1. LaPdCuAl [R3m]: r²SCAN states at the Fermi level 0.64 per eV per atom
2. Hf2PdZnGe2 [Pmc21]: r²SCAN states at the Fermi level 0.59 per eV per atom